Crystal & Symmetry & System & Method & Calculated band gap [eV] & observed \\
\hline
chalcopyrite LISe & - & - & HSE06 & 2.63 & LiInSe2 (Pna21): band gap 2.85 eV \\
tantalum metal & - & (110) thin film, ca. 14 Å thick, outermost tantalum exchanged for titanium & LDA & 0.00 & - \\
PbSiCTe & R3m & - & HSE06@PBE & 0.55 & - \\
Y2In2Sc4AlGa3N12 & C2 & - & PBEsol & 1.73 & - \\